cubic Cd3Y [Fm-3m], 3 GPa
functional: LAK
density of states within about 0.2 eV of the Fermi level: 0.284 states/eV per atom
mean Fermi velocity: 9.284 10⁵ m/s